{"formula": "orthorhombic InGa₅NPBi₄", "sg": "Pmm2, No. 25", "xc": "hybrid DFT (HSE06)", "formation energy [eV per atom]": 0.0}
{"formula": "monoclinic Be₂ZnCdSe₄", "sg": "Pc, No. 7", "xc": "DFT (r2SCAN)", "formation energy [eV per atom]": -0.8}
{"formula": "Zn7Rh", "sg": "Fm-3m", "xc": "PET-OMat-S (machine-learned potential)", "formation energy [eV per atom]": -0.2}
{"formula": "tetragonal MgPt₂Ga", "sg": "P4/mmm, No. 123", "xc": "PET-OMat-S (machine-learned potential)", "formation energy [eV per atom]": -0.8}
{"formula": "tetragonal BeAg₂TiS₄", "sg": "I-42m, No. 121", "xc": "DFT (PBEsol)", "formation energy [eV per atom]": -0.7}
{"formula": "cubic Ca₂AuAg", "sg": "Fm-3m, No. 225", "xc": "DFT (r2SCAN)", "formation energy [eV per atom]": -0.6}
{"formula": "monoclinic BiSb₃Te₄S₂", "sg": "Pm, No. 6", "xc": "rVV10", "formation energy [eV per atom]": -0.2}
{"formula": "hexagonal SrAgSb", "sg": "P6₃/mmc, No. 194", "xc": "PET-OMAD-S (machine-learned potential)", "formation energy [eV per atom]": -0.8}